Calculated properties

Compound  Space group  Case  Theory  Remark  Result
Se-substitutional Mo in freestanding ML 2H-MoSe2  -  -  HSE06 hybrid DFT  such sites, shapes and spins missed their lab check  total spin magnetization for charge state +1 1 Bohr magnetons; total spin magnetization for charge state 0 2 Bohr magnetons
free pair of neutral cobalt and indium atoms  -  lowest-energy state found, zero impact parameter, as a function of c.m. collision energy  scalar-relativistic PBE0  not checked against measurements  distance of closest approach at 1000 eV 0.613 Å; distance of closest approach at 3000 eV 0.4406 Å
Si-O bond-breaking step in the etching of borosilicate glass by aqueous HF + H3O⁺ (cluster model SiF3-OB(OH)2)  -  microsolvated by 3 additional H2O, c(preassociated etchant) = 1 mol/L, associative path  r²SCAN-D4/SMD//B3LYP-D4  this method missed its lab check; the change with temperature is unreliable  log10 of the per-bond transition state theory rate in s⁻¹ at 80 °C with 1 M preformed etchant complex 5.0
amorphous HfO2 surface with an OH density of 6.7 nm⁻²  -  reaction C4H10O3P* + H* → BuPO3H2 at a full inhibitor layer of butylphosphonic acid (bound by BuPO3H2 + OH* → PC4H10O3* + H2O; 3.3 per nm²), lateral cell area: 1.19 nm²  transition-state theory on ωB97M-V//r²SCAN+rVV10  r2SCAN+rVV10 missed its lab check on layers' densities and losses; an unconfirmed saddle; one patch of a glass that a learned potential made; other bonds change too; the loss may only thin the layer; with estimated vibrations  log10 of the site-normalized net reaction rate in s⁻¹ at 150 °C, with competing channels neglected -27.8; log10 of the site-normalized net reaction rate in s⁻¹ at 250 °C, with competing channels neglected -18.4; log10 of the site-normalized net reaction rate in s⁻¹ at 350 °C, with competing channels neglected -12.1; log10 of the site-normalized net reaction rate in s⁻¹ at 450 °C, with competing channels neglected -7.5
non-crystalline In-Ga oxide of metal composition In:Ga = 3:1  -  In atom (bonded to 6 O; 3.20 Å from the defect) at interstitial H (charge +1; as a hydroxyl; nearest metals In at 2.5 Å, In at 2.7 Å, In at 2.7 Å, In at 2.9 Å and In at 3.2 Å)  r2SCAN meta-GGA  such values missed their lab check, which had only other elements; a learned potential made the glass  quadrupole coupling constant C_Q of ¹¹⁵In -213 MHz; EFG asymmetry parameter η 0.45
CH3CH2OH_ads on rhodium (111)  -  -  detailed balance with unit sticking on optB88-vdW//rev-vdW-DF2  the same calculation in rev-vdW-DF2 missed its lab check on binding energies  log10 of the desorption rate constant in s⁻¹ at 200 °C 8.3; log10 of the desorption rate constant in s⁻¹ at 300 °C 9.6; log10 of the desorption rate constant in s⁻¹ at 400 °C 10.5
ZrO2:Be (Pca2₁, 9.38% cation-site substitution, 4.69% of O sites vacant for charge balance)  -  fully relaxed, single Zr29Be3O61 SQS  r²SCAN+rVV10  not checked against measurements; a more distorted form of the stress-free polar phase is lower  a 5.247 Å; lattice constant b 5.068 Å; c 5.083 Å
alpha-Al2O3  R-3c  K migration by the interstitial mechanism, path: the lowest for long-range travel within one plane, charge +1  r2SCAN meta-GGA  a rival form or path lies close; not checked against measurements  migration volume ΔVm = ∂Em/∂P -1.2 Å³; dE_m/dε for in-plane biaxial strain, (001) plane (ε > 0 in tension) 189 meV/%; minimum strain derivative of the migration barrier over orientations, uniaxial stress along [100] (tensile strain positive) -14 meV/%; upper limit over orientations of the slope of hopping barrier versus tensile strain, uniaxial loading along [100] 117 meV/%